Crystal & Space group & Case & Theory & Remark & Result & measured \\
\hline
Al4PAs2Sb & P-42m & substitutional Ge on the P site, substituted fraction x = 1/4 & PBEsol+D3(BJ) & doubtful: it includes the strain energy of another functional's geometry & energy of substitution 1.72 eV & - \\
HfZr2TiS8 & - & sheet & r²SCAN & - & conduction band minimum below the vacuum level 5.49 eV & - \\
AlInS3 & R32 & substitutional Zn on the In site, substituted fraction x = 1/6 & PBE+D3(BJ) & doubtful & total spin magnetic moment of the cell 1 Bohr magnetons & - \\
Ta2LiNaO6 & R3 & - & PBE & - & m_h* (harmonic average over directions) 2.788 m₀ & - \\
Al2CO & P-6m2 & - & PBEsol & - & lattice parameter a 3.461 Å; unit-cell parameter c 4.076 Å & - \\
AlInNSb & P3m1 & (11-20) face, 3.9 Å thick film & PBE & - & ionization potential (IP) 5.08 eV & - \\
Al2Y3 & P4_2/mnm & (1 0 0) face, 4.1 Å thick film & PBE & - & average DOS within approximately ±0.2 eV of the Fermi level 1.324 states/eV per atom & - \\
LiFe2ZnAs2 & Pmma & (110) surface, 5.8 Å film & PBEsol & doubtful & work function 4.54 eV & - \\
HfO2 & Pca2_1 & (1 0 0) face, 10.4 Å thick film & HSE06@PBE & - & calculated E_gap 6.00 eV & bulk HfO2 (phase not stated): band gap 5.9 eV \\
3R-MoS2 & R3m & atomically thin sheet, 1 ML & LDA & - & conduction band minimum below the vacuum level 4.16 eV & MoS2 (P63/mmc): electron affinity 4 eV \\
Al3In3P5As & P3m1 & neutral vacant Al site (site 2 of 3), 36-atom simulation cell, with respect to the elemental phases & SevenNet-l3i5 (machine-learned potential) & - & defect formation energy 3.97 eV & - \\
PbAl2HfO6 & P-3m1 & (11-20) surface, 7.0 Å film & PBE & - & ionization potential (IP) 4.67 eV & - \\
SnTiSi2S8 & P-42m & - & PBE+D3(BJ) & - & atomic volume 22.1 Å³/atom & - \\
In8TeSSe6 & P3m1 & - & PBEsol0 & - & calculated largest gap near E_F 1.565 eV; calculated occupied-unoccupied gap 1.565 eV & - \\
ZrSi2 & - & (001) film, about 9 Å thick & PBEsol & - & work function 4.36 eV & - \\
Ir3Pt & P63/mmc & (0001) surface, 4.5 Å film & PBEsol & - & surface energy σ 2.18 J/m^2 & - \\